Task: estimate the r2SCAN on HSE06 geometries result for the carbon interstitial (Cᵢ) in low quartz (SiO₂) (charge -1, spin 1/2, about C1 symmetry, nucleus: O with 2 Si at 1.61 to 1.63 Å, 2.87 Å from the atom with the most spin, the lower in isotropic coupling's size of 2 such).
Answer: C_Q(¹⁷O) -4.99 MHz and N↑ − N↓ in the atom's Voronoi cell 0.012 electrons

Q: What does HSE06 hybrid DFT give for cobalt at the gallium position (Co_Ga) in β-Ga₂O₃ (charge +1, spin 1/2, on the Ga site with 6 O at a mean 2.00 Å, about Cs symmetry, nucleus: O with 1 Co at 1.87 Å and 2 Ga at 1.87 to 1.99 Å, 1.87 Å from the atom with the most spin, mean of 2 alike) (remark: the sign means little, as η is near 1)?
A: The C_Q(¹⁷O) is 6.85 MHz and the η_Q is 0.95.

Q: What does r2SCAN on HSE06 geometries give for the gold interstitial (Auᵢ) in m-HfO₂ (charge 0, spin 1/2, about C1 symmetry, nucleus: O with 3 Hf at 2.03 to 2.16 Å, 2.71 Å from the atom with the most spin) (remark: this charge is never the stable one)?
A: The C_Q(¹⁷O) is -0.81 MHz and the N↑ − N↓ in the atom's Voronoi cell is 0.057 electrons.

Q: What does r2SCAN on HSE06 geometries give for interstitial Cu in α-Al2O3 (space group R-3c) (charge +3, spin 1, about S6 symmetry, nucleus: O with 4 Al at 1.84 to 2.01 Å, 4.6 Å from the atom with the most spin, mean of 6 alike)?
A: The C_Q(¹⁷O) is 2.27 MHz and the N↑ − N↓ in the atom's Voronoi cell is 0.009 electrons.

Task: estimate the r2SCAN on HSE06 geometries result for an oxygen vacancy (V_O) in rutile (TiO₂) (charge 0, spin 1, about C1 symmetry, nucleus: O with 3 Ti at 1.75 to 2.03 Å, 5.78 Å from the atom with the most spin).
Answer: C_Q(¹⁷O) 1.29 MHz and N↑ − N↓ in the atom's Voronoi cell 0.010 electrons

Q: What does PBEsol on HSE06 geometries give for an yttrium vacancy (V_Y) in cubic Y₂O₃ (charge 0, spin 1/2, on the Y site with 6 O at a mean 2.28 Å, about C2 symmetry, nucleus: O with 1 O at 1.32 Å and 2 Y at 2.57 to 2.61 Å, with the most spin, mean of 2 alike) (remark: the sign means little, as η is near 1)?
A: The C_Q(¹⁷O) is 13.8 MHz.

Q: What does r2SCAN on HSE06 geometries give for a vacancy–copper defect pair (V_Zn–Cu_Zn) in ZnO (charge +1, spin 2, about C1 symmetry, nucleus: O with 1 Cu at 1.82 Å and 2 Zn at 1.95 Å, 1.82 Å from the atom with the most spin) (remark: the ground state is unsure; sensitive to the k-mesh)?
A: The C_Q(¹⁷O) is -3.29 MHz and the N↑ − N↓ in the atom's Voronoi cell is 0.379 electrons.

Q: What does r2SCAN on HSE06 geometries give for chromium at the gallium position (Cr_Ga) in InGaZnO₄ (space group P2/m) (Ga and Zn ordered in rows, charge +1, spin 1, about Cs symmetry, nucleus: O with 1 Cr at 1.75 Å and 2 Zn at 2.04 Å, 1.75 Å from the atom with the most spin)?
A: The C_Q(¹⁷O) is 5.39 MHz and the N↑ − N↓ in the atom's Voronoi cell is 0.003 electrons.

Q: What does r2SCAN on HSE06 geometries give for a hydrogen–carbon defect pair (Hᵢ–C_O) in HfZrO₄ (space group Pc) (polar orthorhombic phase, Hf and Zr in alternate (001) planes, charge 0, spin 1/2, on the O site with 2 Hf and 1 Zr at a mean 2.11 Å, about C1 symmetry, nucleus: O with 2 Hf at 2.04 to 2.19 Å and 1 Zr at 2.14 Å, 2.63 Å from the atom with the most spin) (remark: this charge is never the stable one)?
A: The C_Q(¹⁷O) is 1.26 MHz and the N↑ − N↓ in the atom's Voronoi cell is 0.056 electrons.